First-principles data

According to r2SCAN, MoGaSbO6 (P4_2nm) has a principal EFG component V_zz at the Ga site of 2.53 ×10²¹ V/m², a Ga quadrupolar asymmetry parameter η_Q of 0.13, an abs(C_Q) for Ga of 10.5 MHz, a highest-frequency Ga NQR line of 5.25 MHz, a principal EFG component V_zz at the Mo site of -15.6 ×10²¹ V/m² and a Mo quadrupolar asymmetry parameter η_Q of 0.64.

At the r2SCAN level, K2Mg(SeO4)2·6H2O (P21/c) shows a principal EFG component V_zz at the K site of 0.76 ×10²¹ V/m², a K quadrupolar asymmetry parameter η_Q of 0.74, an abs(C_Q) for K of 1.11 MHz, a highest-frequency K NQR line of 0.601 MHz, a principal EFG component V_zz at the Mg site of -1.17 ×10²¹ V/m² and a Mg quadrupolar asymmetry parameter η_Q of 0.19.

At the r2SCAN level, Au4CuMn (C2/m) shows a principal EFG component V_zz at the Mn site of -1.57 ×10²¹ V/m², a Mn quadrupolar asymmetry parameter η_Q of 0.49, an abs(C_Q) for Mn of 12.6 MHz, a highest-frequency Mn NQR line of 3.61 MHz, a principal EFG component V_zz at the Cu site of -1.15 ×10²¹ V/m² and a Cu quadrupolar asymmetry parameter η_Q of 0.43.

According to r2SCAN, Mo2ErKO8 (Pbcn) has a principal EFG component V_zz at the K site of 1.46 ×10²¹ V/m², a K quadrupolar asymmetry parameter η_Q of 0.32, an abs(C_Q) for K of 2.13 MHz, a highest-frequency K NQR line of 1.08 MHz, a principal EFG component V_zz at the Mo site of -8.76 ×10²¹ V/m² and a Mo quadrupolar asymmetry parameter η_Q of 0.44.